Calculated properties

According to rev-vdW-DF2, hexagonal MoN (P6_3/mmc) has an electronic DOS in a window of about ±0.2 eV centered on the Fermi energy of 0.386 states/eV per atom.
According to r²SCAN+rVV10, VNi (P21/m) (+1.6% uniaxial strain along [010], other dimensions held) has a theoretical electronic band gap of 0.0 eV.
According to DFT-PBEsol, PbBiVO5 (P-1) (at 2.5 GPa) has a cell volume per atom of 15 Å^3/atom.
According to TASK, hexagonal ScAu4Sn (P6/mmm) (keeping the YAu4Sn lattice) has an electronic DOS in a window of about ±0.2 eV centered on the Fermi energy of 0.397 states/eV per atom.
According to DSH, monoclinic HfZrS3Se (Pm) (+1% uniaxial strain parallel to [001]) has a theoretical direct band gap of 1.899 eV.
According to DFT-PBEsol, orthorhombic NbAu (Cmme) has a cell volume per atom of 17 Å^3/atom.
According to DFT-PBEsol, KAlSi (P-6m2) (remark: doubtful: the gap is so narrow that the bands may be inverted) has an orientationally averaged effective hole mass (harmonic average) of 0.446 mₑ.
At the DFT (r2SCAN) level, rhombohedral Cd5Sn3Se8 (R-3m) ((0001) in-plane biaxial strain of +1.5%) shows a cell volume per atom of 25 Å^3/atom.
According to DFT-PBEsol, orthorhombic NbNi2 (Cmcm) (ε_biax = +1.6% in the (001) plane, all other strains zero) has an electronic DOS in a window of about ±0.2 eV centered on the Fermi energy of 0.774 states/eV per atom, a strain energy Es of 10.35 meV/atom and a ⟨σ∥⟩ (tension positive) of 7.636 GPa.
According to DFT-PBEsol, SrSiO3 (Pm-3m) (at 10 GPa) has a theoretical electronic band gap of 3.6 eV.
According to rVV10, triclinic PdSe6Br2 (P-1) (remark: without LO-TO splitting) has a maximum zone-center phonon frequency (no LO-TO splitting) of 247 cm-1.
According to LAK, cubic Nb2MoPt (Fm-3m) has an E_form of -0.2 eV per atom.